Simulation summary

Crystal  Symmetry  Theory  Remark  ΔE_mix vs. Cmmm Mg3ZnO4 and Cmmm Mg3ZnS4 [meV atom⁻¹]
Mg3ZnS2O2  Cmmm  DFT-PBEsol  doubtful: the cell and its end members may not have kept one structure  320.7